With vdW-DF2, we obtain for KOsOCl₄ in C2/m (remark: doubtful) a highest spin magnetic moment among all atomic sites of 0.010 μB.